Calculated properties

crystal & space group & case & theory & remark & result \\
\hline
SrCaAu4O8 & I-4 & - & DFT (PBEsol) & - & lattice parameter a 6.079 angstrom; c lattice constant 10.10 angstrom \\
Ag2PdSn & Pmmn & (100) surface, 9.4 Å film & DFT-LDA & - & calculated E$_{gap}$ 0.0 eV \\
ZrNbCN (11$\bar{2}$0) surface & #160 & 4.8 Å thin film & DFT (PBEsol) & doubtful & electronic density of states near the Fermi level (within about 0.2 eV) 0.444 states/eV per atom \\
MgLu & - & (11$\bar{2}$0) thin film, around 10 angstroms thick, outermost lutetium swapped out for yttrium & DFT-LDA & - & calculated E$_{gap}$ 0.0 eV \\